Computed values

Ba3SiO [Pnma, No. 62]
functional: r2SCAN+rVV10
bulk modulus B0: 43 GPa

Cd4Sb3As [P21, No. 4], temperature: 600, bands: hse06, carriers: electrons, doping: 19
functional: phonons at Γ and the response to a field (r2SCAN+rVV10)
static dielectric constant used in AMSET: 29.7
effective polar optical phonon energy ħω_po: 10 meV

Pb2BiAsF4 [P3m1, No. 156]
functional: rev-vdW-DF2
heat of formation: -1.8 eV per atom

Sc2SbBr2 [P-3m1, No. 164]
functional: DFT (r2SCAN)
magnetization M: 0.0 Bohr magnetons per atom